Computed values

r2SCAN+rVV10 predicts that the reaction Si-N + H2O → Si-OH + H-N of one molecule with one Si-N bond in a-Si4O5N2 (at one 1.73 Å bond picked as typical, with the attacked Si bonded to 2 O and 2 N, and the leaving N to 3 Si at angles of 131° and 131° to the bond) (remark: barely checked against measurements; a learned potential made the glass; probably about 0.2 eV too low, to judge by coupled cluster on molecules; the attacked bond doesn't fully break; a higher saddle may lie on the way) has an energy of the activated complex relative to the free gas and the bare glass of 1.33 eV and an activation energy relative to the molecule's lowest-energy state next to the bond of 2.03 eV.
rev-vdW-DF2 gives a single Co adatom on Si(100)-(2×1), with one H on each dimer atom (remark: the same calculation in r2SCAN+rVV10 missed its lab check on barriers; it lies within the top layers, so is no ordinary adatom) an adatom migration barrier for hopping in the most favorable direction of 1.359 eV.
transition-state theory on HSE06-D3(BJ)//r2SCAN+rVV10 gives the reaction O-H* + MoOF4 → O-MoOF3* + HF at a full inhibitor layer of bis(dimethylamino)dimethylsilane (bound by SiMe2(NMe2)2 + H* → SiC4H12N* + C2H7N; 1.8 per nm²) on amorphous Al2O3 with 7.2 OH per nm² (1.11 nm² cell, gas at 10 Pa) (remark: not checked against measurements; a higher saddle may lie on the way; one patch of a glass that a learned potential made; the slab has a lower form; with estimated vibrations) an activation energy for reaction out of the adsorbed state from the Arrhenius equation at 400 °C of 0.54 eV, a log10 k_fwd (k_fwd in s⁻¹, adsorbed reactant) at 400 °C of 9.2, a log10(k_rev/s⁻¹) at 400 °C of 8.5 and a log10 of the probability of reaction per gas-surface collision at 400 °C of 0.0.
rev-vdW-DF2 gives CH3N(CH2)CH2 adsorbed on the Mo(110) surface a net atoms-in-molecules (AIM) charge of the adsorbate of -0.76 e, a work-function difference between the surface with and without the adsorbate, one adsorbate per 1.12 nm² of -0.90 eV and a wavenumber of the stiffest harmonic adsorbate mode of 3030 cm^-1.
HSE06 hybrid DFT gives the point defect As_i in cubic Sc2O3 (remark: a lower state may be missing; the guest may have taken a host atom's site; the host's gap may be too narrow; this method missed its lab check) a transition level ε(3−/+) measured from the VBM of 4.05 eV and a transition level ε(3−/+) measured down from the CBM of 1.66 eV.
ωB97M-V/C-PCM//B3LYP-D4 predicts that the aqueous cleavage of the Si-O bond of Si(OSiH3)2F-OSiH3 (a cluster model of SiO2) by NH3 (3 further explicit waters, etchant at 1 mol/L, associative path) (remark: this method missed its lab check) has a G_rel of the 3rd intermediate (adduct, T = 25 °C, zero at isolated reactants) of 68.3 kJ/mol, a ΔG of adduct intermediate IM4 with respect to the separate reactants at 25 °C of 68.3 kJ/mol and a Gibbs free energy of the product complex relative to the separated reactants at 25 °C of 40.2 kJ/mol.
transition-state theory on rev-vdW-DF2//r2SCAN+rVV10 gives the etch step NF3(g) → F (on 1 Si) + NF2 (on 1 Si) (NF3 breaking its N-F bond) on pristine NiSi(010) (Pnma, b < a, c) (1.13 nm² cell) (remark: not checked against measurements; the surface is metastable, as it has a lower form) a log10 of the rate of passing over the activation barrier in s⁻¹ per available site, gas reactant at 1 Torr, 250 °C of 4.4 and a log10 of the rate of passing over the activation barrier in s⁻¹ per available site, gas reactant at 1 Torr, 600 °C of 3.7.
HISS gives N on O's site in amorphous Ga-Zn oxide (Ga:Zn = 1:2) (at an O site originally bonded to Ga at 1.89 Å, Zn at 1.96 Å, Zn at 2.01 Å, Zn at 2.02 Å) (remark: a learned potential made the glass; not checked against measurements, and a related check on crystals missed; a single hole may be bound too weakly; one site in one model) a correlation energy U of -0.10 eV.
scalar-relativistic r2SCAN predicts that an isolated neutral He–Rh atom pair (lowest electronic state found, positive if the Rh end is positive) has a net electric dipole at a pair distance of 0.07 Å of 0.60 D, a net electric dipole at a pair distance of 0.1 Å of 0.67 D, a net electric dipole at a pair distance of 0.125 Å of 0.71 D, a net electric dipole at a pair distance of 0.15 Å of 0.73 D, a net electric dipole at a pair distance of 0.2 Å of 0.74 D and a net electric dipole at a pair distance of 0.25 Å of 0.82 D.
PBEsol + Boltzmann transport with electron-phonon scattering gives LiAg2Ge [#225] (remark: the same calculation in r2SCAN missed its lab check on Hall coefficients for a constant mean free path) a 295 K ordinary Hall coeff. (low field, − for electrons, + for holes) of 1.20 ×10⁻¹⁰ m³/C and a 295 K carrier Hall mobility (phonon scattering only) of 11 cm2/V·s.
r2SCAN+rVV10 predicts that a coherent epitaxial Au film on Nb(110) (2 monolayers) has a work function Φ of 4.94 eV, a min. distance, first deposited layer to substrate niobium atoms of 2.81 Å, a QTAIM (Bader) charge per atom of the first layer of -0.39 e, a magnitude of the Hirshfeld spin population N↑ − N↓ per atom in the top layer of 0.00 Bohr magnetons and a d-band centre of the outermost atomic layer, referenced to the Fermi energy of -3.64 eV.
optB88-vdW//rev-vdW-DF2 gives MoCl4(a) + H(a) → MoCl3(a) + HCl(a) on Mo3Si(110) (Si-terminated) (remark: this method puts whole depositions too far uphill) a surface reaction energy ΔE, each adsorbate in its own cell of 0.43 eV.
HSE06 hybrid DFT gives the point defect Ag_i in α-quartz SiO2 [#154] (charge +2, spin 1/2, about C2 symmetry, nucleus: Si with 4 O at 1.57 to 1.69 Å, 2.88 Å from the atom with the most spin, mean of 2 alike) (remark: the isotropic part lacks core polarization) an isotropic hyperfine constant a(²⁹Si) of 6.79 MHz and a ²⁹Si dipolar hyperfine coupling T (A∥ = a_iso + 2T) of 0.35 MHz.
r2SCAN-D4//ωB97X-D3(BJ) predicts that gaseous B(tBu)Cl2 (name: (tert-butyl)dichloroborane) (remark: not checked against measurements) has an adiabatic electron affinity (AEA) of 0.38 eV and a vertical detachment energy (VDE) of the anion of 1.38 eV.
RPBE//rev-vdW-DF2 predicts that SiH3 adsorbed on the Rh(211) surface (remark: the same calculation in rev-vdW-DF2 missed its lab check; a bond is so stretched that an adsorbate may be little more than its pieces; some starts fell apart, so it may be short-lived) has a ΔEf [SiH4(g)/H2(g) reference] of -1.90 eV.
detailed balance with unit sticking on r2SCAN+rVV10//rev-vdW-DF2 predicts that Al(hfac)Cl2 adsorbed on Al-terminated θ-CuAl2(001) (hfac: hexafluoroacetylacetonate) (remark: the same calculation in rev-vdW-DF2 missed its lab check on binding energies) has a log10(k_des/s⁻¹) at 200 °C of -9.6, a log10(k_des/s⁻¹) at 300 °C of -4.7 and a log10(k_des/s⁻¹) at 400 °C of -1.2.
PBE0-D3(BJ)//ωB97X-D3(BJ) gives the gas-phase dissociative electron attachment e⁻ + AlF3(PMe3) → AlF2(PMe3)⁻ (as loosely held pieces) + F (remark: not checked against measurements) a thermodynamic threshold energy at 0 K of 5.80 eV.
scalar-relativistic CCSD(T) predicts that an isolated neutral Mg–Se atom pair (lowest electronic state found, relative to the separate atoms) (remark: not checked against measurements) has a V(r = 0.2 Å) of 7822.6 eV, a V(r = 0.25 Å) of 4917.8 eV, a V(r = 0.3 Å) of 3219.6 eV, a V(r = 0.35 Å) of 2182.2 eV, a V(r = 0.4 Å) of 1530.8 eV and a V(r = 0.45 Å) of 1111.3 eV.
ωB97M-V//ωB97X-D3(BJ) predicts that the gas-phase dissociation TiCl3(OAc) → TiCl2(OAc) + Cl (remark: not checked against measurements) has a bond dissociation energy at 0 K of 3.03 eV.
DFT (PBEsol) gives the [3-31] step on the (110) surface of MoSi2 (C11b structure, unreconstructed, one layer high, from the vicinal (5 4 -3) surface with terraces 10.2 Å wide, mean over the Si atoms with 9 neighbours within 3.13 Å) a displacement Δz from the ideal bulk site along the outward normal of the vicinal surface of 0.14 Å and an average relative bond-length change Δd/d_bulk of 0.8 %.
HSE06 hybrid DFT predicts that w-ZnO:Be with Be at 50% of cation sites (stress-free, one quasi-random Zn24Be24O48 cell) (remark: this method missed its lab check) has a theoretical bandgap (counting any defect levels) of 4.34 eV.
CCSD(T)//ωB97X-D3(BJ) predicts that the gas-phase dissociative electron attachment e⁻ + Ti(NMe2)(OH) → Ti(NMe2)⁻ + OH (remark: not checked against measurements) has a thermodynamic threshold energy at 0 K of 4.58 eV.
scalar-relativistic PBE0 predicts that an isolated neutral Y–Zr atom pair (lowest electronic state found, classical scattering by the repulsive part of the potential, by centre-of-mass energy) (remark: not checked against measurements) has a momentum-transfer cross section at 100 eV of 4.88 Å², a momentum-transfer cross section at 300 eV of 3.10 Å², a momentum-transfer cross section at 1000 eV of 1.66 Å² and a momentum-transfer cross section at 3000 eV of 0.858 Å².
HSE06 on r2SCAN geometries gives an In atom (bonded to 6 O; 3.94 Å from the defect) at interstitial H (charge -1; as H on metal; nearest metals In at 1.8 Å, In at 2.0 Å, In at 2.9 Å, In at 2.9 Å and In at 3.0 Å) in amorphous In-Zn oxide (In:Zn = 1:1) (remark: such values missed their lab check, which had only other elements; a learned potential made the glass; usually not the lowest form at this charge) an indium-115 quadrupolar coupling C_Q of -176 MHz.
ωB97X-D3(BJ) predicts that the WF6 + H2O2 → W(OOH)F5 + HF protolysis transition state in the gas phase (singlet path) has a d(H–F) of the forming bond of 1.04 Å and a Mayer bond order (MBO) of the H–F bond being formed of 0.67.
r2SCAN+rVV10 gives MoOCl4 adsorbed on bare C54-TiSi2(001) (coverage 0.64 per nm², reacted: split into MoCl2 (on Si and Ti), O (on Si and Ti) and 2 × Cl (on Ti), 1 Mo-O and 2 Mo-Cl bonds opened) (remark: not checked against measurements; the thin slab distorts; the surface is metastable, as it has a lower form; other products may be lower) an adsorption energy with surface reaction, referenced to the gas-phase molecule (exothermic negative) of -7.63 eV.
scalar-relativistic PBE0 gives an isolated neutral Fe–Ir atom pair (lowest electronic state found, head-on collision, by centre-of-mass energy) (remark: not checked against measurements) a classical turning point at 300 eV of 0.853 Å, a classical turning point at 1000 eV of 0.645 Å and a classical turning point at 3000 eV of 0.469 Å.
CCSD(T)//ωB97X-D3(BJ) predicts that the gas-phase dissociation Se(vinyl) → Se + C2H3 (remark: not checked against measurements) has a bond dissociation energy at 0 K of 3.12 eV.
r2SCAN+rVV10 predicts that one W adatom on free-standing graphene with an isolated C vacancy at a biaxial tensile strain of 6% (at the transition state for passing through) has an out-of-plane distance from the center plane of the sheet of 0.00 Å, a W Bader charge of 1.43 e, a Hirshfeld moment on W of 1.77 Bohr magnetons, a total spin magnetic moment of 2 Bohr magnetons, a distance of closest approach between W and C atoms of 1.88 Å and an energy cost of deforming the sheet of 0.76 eV.
r2SCAN meta-GGA gives a Ga atom (bonded to 5 O; 3.61 Å from the defect) at interstitial H (charge -1; as H on metal; nearest metals Ga at 1.6 Å, Ga at 2.0 Å, Ga at 2.8 Å, In at 3.2 Å and In at 3.2 Å) in amorphous In-Ga oxide (In:Ga = 1:1) (remark: not checked against measurements; a learned potential made the glass; usually not the lowest form at this charge; without the cell's charged background, about 0.2 eV higher per unit of positive charge; with the core hole its sign may differ) a Ga 1s XPS binding energy shift (initial-state approximation) referenced to the mean of all Ga sites in the defect-free film of -0.21 eV and an initial-state Ga 1s core-level binding energy shift relative to the same atom in the defect-free structure of -0.11 eV.
DFT (PBEsol) gives wurtzite AlN with Zn on 8.33% of the cation sites and Ti on 8.33% of the cation sites ((0001) film at +2% biaxial strain, one quasi-random Al40Zn4Ti4N48 cell) (remark: the same calculation in r2SCAN+rVV10 missed its lab check) a high-frequency dielectric constant perpendicular to the c axis of 5.18 and an electronic contribution-only relative permittivity ε∞,33, 3 ∥ c of 5.65.
r2SCAN on HSE06 geometries gives O on C's site next to a vacancy of Si in 3C-SiC [F-43m] (3C polytype, charge +1, spin 3/2, about C3v symmetry, nucleus: C with 4 Si at 1.88 to 1.89 Å, 2.91 Å from the atom with the most spin, mean of 3 alike) (remark: a state with opposed spins is lower; not HSE06's ground state; in a test radical the isotropic part was over 25% off the all-electron value) an isotropic HFCC for ¹³C of 6.92 MHz and a dipolar part of the ¹³C hyperfine interaction, (A∥ − A_iso)/2 of 1.79 MHz.